Calculated properties

compound	theory	remark	relative energy vs. the P3m1 polymorph [meV per atom]
6H-SiC	GGA-PBE	doubtful: it includes the strain energy of another functional's geometry	-0.14